- AlN, Mg–Mg complex (Mg_{Al}–Mg_{Al}), in its lowest form at each charge: hybrid DFT (HSE06) (remark: not checked against measurements) minimum principal component of the elastic dipole tensor for q = 0 (positive = expansive) 5.2 eV, intermediate eigenvalue of the elastic dipole tensor in charge state 0 (positive for lattice expansion) 18.8 eV, P_1 in the 0 charge state (elastic dipole principal values ordered P_1 ≥ P_2 ≥ P_3, positive for dilatation of the crystal) 19.6 eV
- the gas-phase dissociative electron attachment e⁻ + GeH2(NMe2)2 → GeH2(NMe2) + NMe2⁻: CCSD(T)//ωB97X-D3(BJ) (remark: not checked against measurements) 0 K thermochemical threshold energy 2.59 eV
- rock-salt TaC (Fm-3m, #225), Ni-on-Ta substitution (Ni_{Ta}): RPBE (remark: not checked against measurements) relaxation volume -0.2 Å3, slope of the defect formation energy versus biaxial strain in the (001) plane (tensile positive) 5 meV/%, formation energy change per unit tensile strain under [100] uniaxial stress 2 meV/%
- corundum (Al2O3), Cu-on-Al substitution (Cu_{Al}), net spin 1 μB at charge +1 and 2 μB at charge 0: DD-r2SCAN generalized coordinate change ΔQ, charge states +1/0 1.84 amu^½ Å, maximum ionic displacement between the +1 and 0 charge states 0.16 angstrom
- O3/NiO(100), clean surface, coverage 0.73 per nm², intact: RPBE-D3//r2SCAN+rVV10 (remark: not checked against measurements; the gap nearly closes, so it's sensitive to the cell and method; no Hubbard U) adsorption energy, negative when adsorption is favourable -1.82 eV
- sigma-9 (221)[1-10] symmetric tilt grain boundary in bcc Mo containing Sc, substituting for Mo 2.3 Å from the boundary plane, one solute atom per 0.89 nm²: DFT (r2SCAN) (remark: this method missed its lab check) dopant or impurity segregation energy, bulk Mo substitutional site as zero (negative if trapped) -0.32 eV
- monolayer of MoS2, then modified (S replaced by 2 O: 5.7 per nm²), recoil ejection of Mo from the surface, kick along the outward normal to the Mo atom, which has 3 Mo-S and 3 Mo-O bonds to the surface and lies 3.67 Å below the highest atom, 1.40 nm² cell at 0 K: r2SCAN molecular dynamics (remark: not checked against measurements; it probably has to squeeze past another atom; from the kinematics of one elastic head-on hit from behind, so not a sputtering threshold) incident He ion energy E_i at which T_max reaches the recoil threshold 104 eV, incident Ne ion energy E_i at which T_max reaches the recoil threshold 27.8 eV, incident Ar ion energy E_i at which T_max reaches the recoil threshold 19.2 eV, incident Kr ion energy E_i at which T_max reaches the recoil threshold 16.0 eV, incident Xe ion energy E_i at which T_max reaches the recoil threshold 16.3 eV, min. e-beam energy for threshold recoil 476 keV
- P on Si's site with added H near the interface of nitrided SiO2 on the polar faces of 4H-SiC, 3.3 Å into the 4H-SiC from interface 1, the Si face, (0001), of 4H-SiC against nitrided SiO2: hybrid DFT (HSE06) (remark: one site in one model; shallow levels aren't counted; the passivant doesn't stay bonded at the defect; its depth differs with its charge) most stable defect charge state at the valence-band edge of 4H-SiC 2 e, defect charge state with the Fermi level at the conduction band edge of 4H-SiC 0.00 e
- clean anatase TiO2(101), surface Ti atom (bonded to 6 O, and to O of the adsorbate; 1.4 Å below the adsorbate-free surface's top heavy atom) beside adsorbed atomic O, coverage 0.86 per nm²: PBEsol ΔSCF on r2SCAN+rVV10 geometries (remark: less sure for a transition metal in a compound) Ti 2p3/2 binding energy shift relative to the substrate peak 0.21 eV
- pristine TiN(100), surface Ti atom (bonded to 5 N, and to O of the adsorbate; 0.1 Å above the adsorbate-free surface's top heavy atom) beside intact adsorbed SOCl2, coverage 0.86 per nm²: RPBE ΔSCF on r2SCAN+rVV10 geometries (remark: its lab check passed, but had no case like this; partly dissociated, with a bond stretched by over 18%; its calibration, in a metal, may not carry over; at best metastable, as a reacted form is lower) Ti 2p3/2 core-level binding energy (CLBE, Fermi-level reference, aligned to one measured peak) 455.14 eV
- thermal ALD of Rh on Rh(100) from Rh(hfac)(CO)2, then NH3, doses: 10 Pa for 2 s then 100 Pa for 10 s, with 5 s purges, hfac: hexafluoroacetylacetonate: a mean-field microkinetic model on optB88-vdW//rev-vdW-DF2 (worse than guessing on published processes) (remark: this model missed its lab check; the model has no sink for the precursor's carbon, so any that stays limits growth; saturation is unsure, as dense layers rebuild the surface; no growth of Rh, with solid C favoured; that may be false, as this functional puts deposition too far uphill; the cycles swing, perhaps falsely, and their mean is taken) net GPC (Rh, 400 °C) 0.054 atoms/nm²
- Zn2SnO4 (P4122) with Ce on 3.12% of the Zn sites (7.7×10²⁰ cm⁻³), periodic array of neutral dopants, site beside 4 O, at the undoped r2SCAN lattice, no spin-orbit coupling: TASK on r2SCAN geometries (remark: not checked against measurements) calculated intrinsic band gap of the host material 2.894 eV
- Ag in place of one Ni atom 3.4 Å below the ferromagnetic Ni(100) surface: RPBE on rescaled rev-vdW-DF2 geometries (remark: the same calculation in rev-vdW-DF2 missed its lab check on pure metals) substitution energy of Ag for Ni relative to solid Ag and ferromagnetic bulk Ni 1.11 eV, solute segregation energy (zero at the corresponding site 5.2 Å deep, negative where this site is more stable) 0.00 eV
- initially bare Ag(111), after adsorbing 3.5 N per nm², 0.86 nm² cell: r2SCAN+rVV10 (remark: a rebuilt layer, which a real surface needn't reach) total number of ruptured back bonds in the cell 5
- gas-phase protolysis Mo((CH3)3CN)2(N(CH3)2)2 + HCOOH → Mo((CH3)3CN)2(N(CH3)2)(HCOO) + HN(CH3)2: ωB97M-V//ωB97X-D3(BJ) (remark: this method missed its lab check on transition metals' reaction enthalpies) ΔH_rxn at 298 K -45.2 kJ/mol, reaction Gibbs free energy (T = 100 °C, p = 1 bar) -41.3 kJ/mol, reaction Gibbs free energy (T = 200 °C, p = 1 bar) -40.7 kJ/mol, reaction Gibbs free energy (T = 300 °C, p = 1 bar) -40.2 kJ/mol, reaction Gibbs free energy (T = 400 °C, p = 1 bar) -39.8 kJ/mol
- gaseous Se(NH2)(OtBu), name: amido(tert-butoxo)selenium: binary-encounter-Bethe (BEB) theory on G0W0 levels//ωB97X-D3(BJ) (remark: not checked against measurements) total ionization cross section at an incident electron energy of 10 eV 0.332 Å², total ionization cross section at an incident electron energy of 12 eV 1.12 Å², total ionization cross section at an incident electron energy of 15 eV 3.15 Å², total ionization cross section at an incident electron energy of 20 eV 7.60 Å², total ionization cross section at an incident electron energy of 30 eV 14.1 Å², total ionization cross section at an incident electron energy of 50 eV 19.3 Å²
- GaAs (110) slab with every top Ga bonded to one OH and every top As to one H, etch step *Ga + *OH + HF(g) + NH3(g) → *Ga-F + H2O(g) + NH3(g) (HF turning OH into H2O, with NH3 as the proton's relay), 1.35 nm² cell: r2SCAN+rVV10 (remark: the surface is metastable, as it has a lower form) Ga-F separation at the saddle point (bond formed in the reaction) 2.77 angstrom, N-H separation at the saddle point (bond formed in the reaction) 1.16 angstrom, O-H separation at the saddle point (bond formed in the reaction) 1.74 angstrom, F-H separation at the saddle point (bond broken in the reaction) 1.29 angstrom, N-H separation at the saddle point (bond broken in the reaction) 1.04 angstrom, O-Ga separation at the saddle point (bond broken in the reaction) 1.84 angstrom
- bare Al(111) surface, ordered monolayer of the carboxylic acid C8H8O2 (R-COOH → RCOO* + ½ H2, R = benzyl), 3.63 molecules per nm², 1 per cell: rev-vdW-DF2 (remark: not checked against measurements) substrate workfunction (WF) before SAM deposition 4.25 eV
- densified non-crystalline SiO2, reaction Si-O + NH3 → Si-NH2 + H-O of one molecule with one Si-O bond, at one 1.64 Å bond picked for a low transition state, with the attacked Si bonded to 4 O, and the leaving O to 2 Si at an angle of 122° to the bond: r2SCAN on r2SCAN+rVV10 geometries (remark: not checked against measurements; the glass is a bond-switching model) initial-state energy (molecule next to the bond) referenced to the free gas and the bare glass -0.13 eV
- sinoite (Si2N2O), vanadium-on-Si substitution, charge -2, spin 3/2, about C1 symmetry, nucleus: Si with 1 O at 1.64 Å and 3 N at 1.65 to 1.75 Å, 3.06 Å from the atom with the most spin: r2SCAN on HSE06 geometries (remark: the isotropic part lacks core polarization) Si-29 contact hyperfine constant -8.81 MHz, axial component b of the ²⁹Si hyperfine tensor (A∥ = a + 2b) -0.50 MHz
- non-crystalline In-Ga oxide of metal composition In:Ga = 1:1, O atom (bonded to 3 In and 1 Ga; 2.85 Å from the defect) at interstitial H (charge +1; as a hydroxyl; nearest metals Ga at 2.4 Å, In at 2.6 Å, In at 2.6 Å, In at 2.7 Å and In at 2.9 Å): HSE06 on r2SCAN geometries (remark: such values missed their lab check; a learned potential made the glass) ¹⁷O C_Q 2.92 MHz
- interstitial carbon at the asymmetric 35.4° Σ27 grain boundary (1 -4 1)/(-11 -4 5) in face-centred cubic iridium, site ranked 2 of 148 from the most stable by a learned potential, 1.06 solute atoms per nm²: PBEsol + spin-orbit coupling + Landauer transport (remark: the same calculation in r2SCAN missed its lab check on pure metals' clean boundaries) RA_doped − RA_clean 0.029 fΩ m², resistance-area product 0.678 fΩ m², average electron reflection coefficient, incident from the (1 -4 1) grain 56.9 %, average electron reflection coefficient, incident from the (-11 -4 5) grain 56.6 %, G/A (Landauer) 0.8362 ×10¹⁵ S/m²
- adsorbed Zr monomer on the clean (001) surface of beta-Mo2N: r2SCAN+rVV10 (remark: this method missed its lab check on metal adatoms; the slab's magnetism may be an artefact) energy change on adsorbing an isolated atom on the surface (negative if bound) -5.444 eV
- clean Co(0001) surface, surface Co atom (bonded to 9 Co, and to Cl and Ta of the adsorbate; 0.1 Å above the adsorbate-free surface's top heavy atom) beside the adsorbed product of the step TaCl5 → TaCl4* + Cl*, coverage 1.19 per nm²: r2SCAN ΔSCF on r2SCAN+rVV10 geometries (remark: its lab check passed, but had no case like this; the product may have lower forms; about the mean of a spin-split line) Co 2p3/2 binding energy shift relative to the substrate peak -0.12 eV, initial-state contribution to the substrate-referenced cobalt 2p3/2 binding-energy shift -0.13 eV, final-state component of the Co 2p3/2 CLS (referenced to the substrate line) 0.01 eV
- hexagonal La2O3, Ge-on-La substitution (Ge_{La}), net spin 1 μB at charge 0 and 0 μB at charge -1, in a metastable form at charge -1: HISS (remark: one charge is never the lowest (negative U); such values missed their lab check) vertical photoluminescence energy for electron capture at charge 0 0.47 eV, Franck-Condon photoionization energy for electron release from charge -1 4.28 eV
- isolated Sn adatom on the clean p(2×2) buckled-dimer Si(100) surface: rev-vdW-DF2 (remark: the same calculation in r2SCAN+rVV10 missed its lab check on barriers; probably depends on the cell's size; assumes that the spin changes freely along the path) hopping diffusion barrier along the second easiest direction 0.521 eV
- amorphous In-Ga-Zn-O (In:Ga:Zn = 1:3:2), O atom (bonded to 1 In, 1 Ga and 1 Zn; 3.11 Å from the defect) at an O vacancy (charge 0; the missing O was bonded to 1 In, 1 Ga and 2 Zn; nearest metals In at 1.5 Å, Zn at 1.8 Å, Ga at 2.0 Å, Zn at 2.5 Å and Ga at 3.6 Å): DFT (r2SCAN) (remark: such values missed their lab check; a learned potential made the glass; the sign means little, as η is near 1) ¹⁷O C_Q -4.27 MHz, quadrupolar asymmetry parameter η_Q 0.98
- one Ta atom on free-standing pristine monolayer 1H-MoS2, at 6% biaxial tension, at its deepest site: r2SCAN+rVV10 perpendicular distance from the mid-plane of the sheet 0.00 angstrom, Q_B(Ta) 1.66 e, μ_Ta (Hirshfeld) 0.20 Bohr magnetons, N↑ − N↓ 1 Bohr magnetons, d_min(Ta–S) 2.42 angstrom, d_min(Ta–Mo) 2.59 angstrom
- non-crystalline Ga-Zn oxide of metal composition Ga:Zn = 1:5, H atom (neighbours Zn at 1.59 Å (which has 3 O), Zn at 1.88 Å (4 O); nearest O at 2.56 and 2.62 Å) at an O vacancy holding one H (charge 0; as H on metal; the missing O was bonded to 4 Zn; nearest metals Zn at 1.9 Å, Zn at 1.9 Å, Zn at 2.2 Å, Zn at 2.7 Å and Zn at 2.9 Å): HSE06 on r2SCAN geometries (remark: a learned potential made the glass; it may ionize in a larger cell; this form is never the stable one in HSE06) s-projected atomic spin population (PAW sphere) 0.013 electrons
- GaP (F-43m) with Ge on 6.25% of the P sites (1.5×10²¹ cm⁻³), periodic array of neutral dopants, at the undoped r2SCAN lattice, no spin-orbit coupling: TASK on r2SCAN geometries (remark: not checked against measurements) ΔE_V on doping (host-core aligned) 0.344 eV, Bloch spectral weight of the VB edge 85 %, Ge-projected weight of the valence-band edge 13 %, ΔE_CBM (doped minus undoped, host cores aligned) 0.091 eV, retained spectral weight at the conduction band minimum (CBM) 98 %, Ge character at the bottom of the conduction band 1.4 %
- a Si vacancy with added H near the interface of Si3N4 on Si(001), 1.2 Å into the Si from interface 1: HISS (remark: one site in one model; a metastable level in HSE06; the passivant doesn't stay bonded at the defect; includes a wider rearrangement of the stack; its rebonding leaves an atom further out short of a bond; its depth differs with its charge; the same calculation in HSE06 missed its lab check) (+1/0) charge transition level above the Si VBM 0.37 eV
- an extra Ga atom in amorphous Ru46W28N26, relaxed from the largest voids, mean over sites: DFT (r2SCAN) (remark: not checked against measurements; a learned potential made the glass; the glass settled further at some sites; an estimate, as the glass settled further at some sites) solution energy with bulk gallium as the reference state -0.11 eV